Computed values

Compound; Space group; System; Functional; Remark; (+1/0) CTL above the VBM [eV]; Donor ionization energy (+1/0) [eV]
CaZrGeO5; P-1; Ge on Zr's site, site 1a at 0 0 0; r2SCAN with HSE06 band edges; further charges may be stable; 1.29; 4.38